sapphire (Al$_{2}$O$_{3}$), substitutional fluorine on the oxygen site adjacent to substitutional germanium on the aluminum site, charge +1, spin 1/2, about C1 symmetry, nucleus: O with 3 Al at 1.86 to 1.96 Å and 1 Ge at 1.91 Å, 1.91 Å from the atom with the most spin by HSE06 hybrid DFT (remark: this charge is never the stable one) => isotropic ¹⁷O hyperfine constant A$_{iso}$ -105 MHz, ¹⁷O dipolar hyperfine coupling T (A∥ = a$_{iso}$ + 2T) -19.9 MHz, ∫(ρ↑ − ρ↓) dV over the atom's Voronoi cell 0.117 electrons, integrated s spin density inside the atomic PAW sphere 0.012 electrons, p-orbital spin population in the atom's PAW sphere 0.093 electrons
o-HfO$_{2}$ (space group Pca2$_{1}$, #29), substitutional carbon on the oxygen site adjacent to substitutional fluorine on the oxygen site, charge 0, spin 1/2, on the O site with 3 Hf at a mean 2.10 Å and the O site with 4 Hf at a mean 2.18 Å, about C1 symmetry, nucleus: O with 4 Hf at 2.14 to 2.25 Å, 2.53 Å from the atom with the most spin by HSE06 hybrid DFT (remark: this charge is never the stable one; the electron may be partly the host's own) => isotropic ¹⁷O hyperfine constant A$_{iso}$ -29.3 MHz, ¹⁷O dipolar hyperfine coupling T (A∥ = a$_{iso}$ + 2T) -9.76 MHz, ∫(ρ↑ − ρ↓) dV over the atom's Voronoi cell 0.063 electrons, integrated s spin density inside the atomic PAW sphere 0.004 electrons, p-orbital spin population in the atom's PAW sphere 0.046 electrons